Simulation summary

## cubic Au(111) grown on hexagonal InGaO3(0001)
r2SCAN+rVV10 results
remark: this method failed a lab check: work of separation
ideal work of separation: 0.621 J/m2

## rhombohedral Sr2NBr(0001)/hexagonal MoSe2(0001) junction
r2SCAN+rVV10 with HSE06 band edges results
hole barrier from Sr2NBr into MoSe2: -0.484 eV
electron barrier from MoSe2 into Sr2NBr: 0.993 eV

## Sc3Ga4 (space group Immm)
r2SCAN meta-GGA results
volume per atom: 18.6 A^3/atom

## trigonal SrMg2Bi2(0001) grown on cubic Cs2SnCl6(111)
r2SCAN+rVV10 results
ideal work of separation: 0.690 J/m2
shortest nearest-neighbor distance across the interface: 2.33 angstrom
potential step due to the interface dipole: -0.00740 eV

## Y2O3(110)–CuPd(110) interface
r2SCAN+rVV10 results
interface spacing: 2.12 angstrom

## K0.5Na0.5TaO3/SrTiO3 on SrTiO3(001)
a dielectric-dependent hybrid + spin-orbit coupling results
remark: this method failed a lab check: barrier for electrons
electron barrier from K0.5Na0.5TaO3 into SrTiO3: -0.105 eV

## hexagonal BaAg5(11-21) grown on hexagonal ScB2(11-20)
r2SCAN+rVV10 results
ideal work of separation: 2.16 J/m2
shortest nearest-neighbor distance across the interface: 2.21 angstrom
V_CPD: -0.462 eV

## cubic LaH2(110)/monoclinic La2SiO5(010)
r2SCAN+rVV10 with HSE06 band edges results
remark: this method failed a lab check: a barrier's change between two metals on one substrate
barrier height ΦBn: 1.47 eV
barrier height ΦBp: 4.78 eV